* free-standing (-111) slab of monoclinic (P21/c) HfO2 with 6 cation layers, bare, doped with 1 La for Hf and 1 interstitial H per 44 Å² cell, dopants in the middle layers: one-shot HSE06 on r2SCAN+rVV10 orbitals and geometries (remark: not checked against measurements) ΔE_sol (host + hexagonal La2O3 + H2O → doped host + monoclinic HfO2) 1.153 eV per La